Computed values

ZrV4Ru5 (space group P4/mmm) | PBEsol | elastic constant C33 339.6 GPa | elastic constant C44 78.79 GPa | νH 0.343 | longitudinal acoustic velocity (polycrystalline average) 6.112 km/s | polycrystalline transverse sound velocity 2.991 km/s | ΘD (elastic) 415.6 K
CuKS (space group P63/mmc), Ba substituting for K, 1 in 8 | PET-OMat-S (machine-learned potential) | ΔE_sub -0.2 eV
In2Sc3Te6 (space group C2/m), (110) surface plane, 11.9 Å film | HSE06 | E_vac − E_CBM 4.6 eV
La3NiPt2Sn2Zn (space group Amm2), (010) surface plane, 6.5 Å film | HSEsol | density of states within about 0.2 eV of the Fermi energy 0.451 states/eV per atom